Computed values

Compound & Case & Method & Remark & Result \\
\hline
interstitial H in non-crystalline In-Ge oxide of metal ratio In:Ge = 5:1 & 155-atom supercell, sample 5, EF at the CBM, referenced to ½H₂ & HSE06 (relaxed in HSE06) & a learned potential made the glass; not checked against measurements & site-minimum formation energy, charge +1 -1.41 eV; formation energy at the most stable site in charge state -1 (hydride only at charge -1) 0.85 eV \\
4H-SiC & substitutional gold on the carbon site, 4H, C(h) site, q = +3 & r²SCAN + T-matrix & not checked against measurements; the defect's scattering is probably a little low; a charged defect's resonance can depend on the cell's size & lowest resonant phonon-scattering frequency, sharp or broad, from the scattering phase shifts 2.3 THz \\